| Formula | System | Method | Remark | Shortest Ru-Ru bond distance [Å] | d_max(Ru–Ru) [Å] | Surface–adsorbate Ru–Cl bond length [Å] | Surface–adsorbate Ru–W bond length [Å] |
|---|---|---|---|---|---|---|---|
| bare Ru(0001) surface | surface Ru atom (bonded to 9 Ru, and to Cl and W of the adsorbate; 0.1 Å above the adsorbate-free surface's top heavy atom; one of 2 alike) beside the adsorbed product of the step WCl5 → WCl4* + Cl*, coverage 0.99 per nm² | r2SCAN+rVV10 | the product may have lower forms | 2.59 | 2.83 | 2.41 | 2.79 |